Calculated properties

delta-InNi [Pm-3m] by DFT-r2SCAN => ħω_p 7.02 eV, rms band velocity at the Fermi level 8.18 ×10⁵ m/s, ρλ 8.20 ×10⁻¹⁶ Ω m²